Simulation summary

- ordered Hf$_{0.5}$Zr$_{0.5}$O$_2$ (space group I4$_1$/a), neutral Zr on the Hf site, relative to the pure elements, supercell of 24 atoms: MACE-MPA-0 (machine-learned potential) formation enthalpy 0.6 eV